DFT results

Within r2SCAN, orthorhombic ruthenium diboride ((100)-plane biaxial strain: -1%) is found to have a density of states within about 0.2 eV of the Fermi level of 0.202 states/eV per atom, an energy relative to the unstrained cell of 3.780 meV/atom and a mean in-plane stress, positive in tension of -6.756 GPa.

KRbAuBr3F (No. 6) was studied in SevenNet-l3i5 (machine-learned potential), where its bulk modulus equals 8 GPa.